First-principles data

compound & symmetry & system & functional & calculated VBM–CBM gap [eV] & observed \\
\hline
KNa2MgH5 & Immm & - & r²SCAN & 3.5 & - \\
tetragonal PrNiSi & P4/nmm & - & PBEsol+U & 0.0 & - \\
orthorhombic In₃GaAs₃Sb & Pmm2 & - & SCAN0 & 1.0 & - \\
cubic AlTaO₄ (aluminum tantalate) & F4̄3m & with the lattice vectors of AlVO₄ & EV93 & 4.9 & - \\
chalcopyrite silver aluminum selenide & I4̄2d & - & GGA-PBEsol & 1.1 & band gap 2.55 eV (chalcopyrite) \\
tetragonal ordered V₂Te₀.₇₅Se₀.₂₅ & I4mm & - & HSEsol & 0.0 & - \\
triclinic Ag₂CdZn₃AlGaS₈ & P1 & - & DD-RSH-CAM & 3.5 & - \\
monoclinic SrCa₅Te₆ & C2/m & - & optB86b-vdW & 1.5 & - \\
rhombohedral Re₄S₄Te₃Se & R3m & - & HSE06 & 0.5 & - \\
tetragonal ordered CdS₀.₂Se₀.₈ & I4̄ & - & SCAN+rVV10 & 1.0 & - \\
tetragonal MgGa₂Te₄ & P4̄2m & - & GGA-PBEsol & 0.6 & - \\
TiTaNi & Fmmm & - & optPBE-vdW & 0.0 & - \\